Computed values

Task: estimate the DFT (PBEsol) result for tetragonal PbTiO3 [P4mm] (-2.25% uniaxial strain along [001]).
Answer: direction-averaged optical dielectric constant 6.334, n_∞ (orientational average) 2.517 and birefringence n_∥ − n_⊥ relative to the optic axis -0.074
Measurements on unstrained PbTiO3 (P4mm) find an electronic permittivity of 7 (300 K). Measurements on unstrained PbTiO3 (tetragonal, P4mm) find a refractive index of 2.75 (at 589 nm).

Task: estimate the vdW-DF-C09 result for Pb2MgSe2Te [P-3m1, No. 164].
Answer: minimum optical phonon frequency ω_min at the Γ point (imaginary modes negative) 53.37 cm-1

Task: estimate the optB86b-vdW result for a 2D form of HfSnSe4.
Answer: work function φ 6.05 eV

Q: What does DFT-LDA give for gold [Im-3m, No. 229]?
A: The near-Fermi-level density of states (DOS, window half-width ≈ 0.2 eV) is 0.280 states/eV per atom, the avg. Fermi velocity v_F is 14.12 10⁵ m/s, the C11 is 184.2 GPa, the C12 is 195.6 GPa and the C44 is 78.67 GPa.

Task: estimate the Tersoff (force field) result for GeSi5 [Pmma, No. 51] (at 3 GPa).
Answer: atomic volume 19.8 A^3/atom

Q: What does revPBE give for ordered Ba0.5Ca0.5NbO3 [P4/mmm, No. 123] (-4.5% biaxial strain in the (001) plane)?
A: The atomic volume is 12.9 A^3/atom.

Task: estimate the r2SCAN meta-GGA result for ε-titanium hydride [I4/mmm, No. 139].
Answer: minimum optical phonon frequency ω_min at the Γ point (imaginary modes negative) 1080 cm-1

Q: What does DFT (PBE) give for ordered Rb0.5Li0.5Au [P4/mmm, No. 123] (at 2 GPa)?
A: The atomic volume is 22.6 A^3/atom.

Q: What does DFT (PBEsol) give for Y3Si6N11 [P4bm, No. 100] (-0.75% biaxial strain in the (110) plane)?
A: The harmonic average of the effective mass of holes over crystal directions is 1.536 m₀, the E_strained − E_unstrained is 1.558 meV atom⁻¹ and the average of the two in-plane principal stresses (tension taken as positive) is -2.657 GPa.

Q: What does DFT-LDA give for Mg3Y2As4 [P-43m, No. 215]?
A: The minimum optical phonon frequency ω_min at the Γ point (imaginary modes negative) is 65.22 cm-1.

Q: What does DFT (PBE) give for Ge9Sn [Imm2]?
A: The heat of formation is 0.02 eV/atom.

Task: estimate the DFT (PBEsol) result for Ti3Nb2N5 [Immm, No. 71] (+2% biaxial strain in the (001) plane, other dimensions held).
Answer: theoretical band gap 0.00 eV